DFT results

| compound | space group | case | functional | remark | result |
|---|---|---|---|---|---|
| tau-MnAl | P4/mmm | Cd substituting for Al, 1 in 16 | WC | doubtful | total spin moment m_s of the cell 39.63 Bohr magnetons |
| monoclinic CaGe2O5 | - | Cu_Ca center, on 1 of 4 sublattice sites | DFT (PBEsol) | - | total spin moment m_s of the cell 1 Bohr magnetons; maximum local spin moment 0.617 Bohr magnetons |
| Mg2Cd3S4Te | R3m | neutral Mg vacancy (next to 1 S and 3 Te), 40-atom cell | r2SCAN+D3(BJ)-ATM | doubtful | total spin moment m_s of the cell 0.222 Bohr magnetons; maximum local spin moment 0.053 Bohr magnetons |
| MgZn5S3Te3 | P3m1 | neutral Zn vacancy (site 4 of 5), 36-atom cell | r2SCAN meta-GGA | doubtful | total spin moment m_s of the cell 0.443 Bohr magnetons; maximum local spin moment 0.059 Bohr magnetons |
| NbAlO4 | F-43m | v_Nb^{0} center, simulation box of 24 atoms | AM05 | - | total spin moment m_s of the cell 5 Bohr magnetons; maximum local spin moment 0.933 Bohr magnetons |
| beta-TiBa2O4 | - | Sb_Ti center, on 1 of 4 sublattice sites | BEEF-vdW | - | total spin moment m_s of the cell 0.999 Bohr magnetons; maximum local spin moment 0.175 Bohr magnetons |
| Ag2Cr2SbS6 | C2/m | Mn_Cr center, on 1 of 6 sublattice sites | TASK | doubtful: the moment doesn't fit the electron count, so bands are partly filled on this k-mesh | total spin moment m_s of the cell 16.41 Bohr magnetons; maximum local spin moment 4.045 Bohr magnetons |
| w-BN | P63mc | Pt_B center, on 1 of 24 sublattice sites | TASK | - | total spin moment m_s of the cell 1 Bohr magnetons; maximum local spin moment 0.437 Bohr magnetons |
| RhLi2K2O4 | C2/m | Na_Li center, 12.5% Na substitution | MS1 | - | total spin moment m_s of the cell 3.999 Bohr magnetons; maximum local spin moment 0.694 Bohr magnetons |
| MgKSbCl6 | P312 | Ge_Sb center, 25% Ge substitution | optB86b-vdW | - | total spin moment m_s of the cell 1.002 Bohr magnetons; maximum local spin moment 0.274 Bohr magnetons |
| ZrVO4 | C2/m | neutral Ar interstitial, 36-atom cell | r2SCAN+rVV10 | - | total spin moment m_s of the cell 6 Bohr magnetons; maximum local spin moment 0.786 Bohr magnetons |
| NpCuPO | P4/nmm | Lu substituting for Np, 1 in 8 | HSE06 hybrid DFT | - | total spin moment m_s of the cell 21.09 Bohr magnetons; maximum local spin moment 2.677 Bohr magnetons |
| Al2InScN4 | P3m1 | v_N^{0} center (next to 3 Al and 1 In), simulation box of 32 atoms | TPSS | doubtful | total spin moment m_s of the cell 0.242 Bohr magnetons; maximum local spin moment 0.013 Bohr magnetons |
| Al7P5As2 | Cm | v_Al^{0} center (site 1 of 7), simulation box of 42 atoms | TM | - | total spin moment m_s of the cell 3 Bohr magnetons; maximum local spin moment 0.259 Bohr magnetons |
| fergusonite NbLaO4 | - | Ge_Nb center, on 1 of 4 sublattice sites | DFT-LDA | - | total spin moment m_s of the cell 0.998 Bohr magnetons; maximum local spin moment 0.124 Bohr magnetons |
| Hg3S2F2 | I213 | O_F center, 12.5% O substitution | PBEsol+D3 | - | total spin moment m_s of the cell 1 Bohr magnetons; maximum local spin moment 0.510 Bohr magnetons |
| MnRb3H5 | I4/mcm | v_H^{0} center (1-fold site), simulation box of 36 atoms | DFT-LDA | not the ground state | total spin moment m_s of the cell 19 Bohr magnetons; maximum local spin moment 4.627 Bohr magnetons |
| Ga3In5Te4Se4 | Pm | Br_Te center (site 4 of 4), on 1 of 8 sublattice sites | DFT-LDA | doubtful | total spin moment m_s of the cell 0.282 Bohr magnetons; maximum local spin moment 0.026 Bohr magnetons |
| ScNaCs2H6 | Fm-3m | v_H^{0} center, simulation box of 40 atoms | SCAN+rVV10 | doubtful: the cell isn't fully relaxed | total spin moment m_s of the cell 1 Bohr magnetons; maximum local spin moment 0.240 Bohr magnetons |
| In2MoSbO8 | Cmmm | v_O^{0} center (next to 1 Mo), simulation box of 24 atoms | DFT (PBEsol) | not the ground state; doubtful | total spin moment m_s of the cell 0.118 Bohr magnetons; maximum local spin moment 0.034 Bohr magnetons |
| MoZrO5 | C2/c | N_O center (site 2 of 3), 5% N substitution | DFT (PBEsol) | - | total spin moment m_s of the cell 1 Bohr magnetons; maximum local spin moment 0.411 Bohr magnetons |
| Ir7Fe | I4/mmm | Ru_Fe center, on 1 of 4 sublattice sites | DFT-LDA | doubtful | total spin moment m_s of the cell 2.435 Bohr magnetons |
| Be2CsI5 | C2 | S_I center (site 1 of 3), on 1 of 20 sublattice sites | r2SCAN+D3(BJ)-ATM | - | total spin moment m_s of the cell 1 Bohr magnetons; maximum local spin moment 0.422 Bohr magnetons |
| TiSiC2 | P-4m2 | v_C^{0} center (next to 2 Si and 2 Ti), simulation box of 32 atoms | vdW-DF-cx | doubtful | total spin moment m_s of the cell 0.222 Bohr magnetons; maximum local spin moment 0.050 Bohr magnetons |